Calculated properties

Formula & Symmetry & Case & Functional & Lowest zone-center optical phonon frequency (negative if imaginary) [cm^-1] \\
\hline
C4H12Br4FeP & F-43m & +1% biaxial strain in the (001) plane & r2SCAN+D3(BJ) & 35.98 \\
tetragonal MgScSn₆ & P4/mmm, tetragonal & - & GGA-PBEsol & 51.18 \\